Computed values

Within r²SCAN, Sr₂Au₂Sb (P4/mbm) is found to have a DOS within ~0.4 eV of EF of 0.401 states/eV per atom.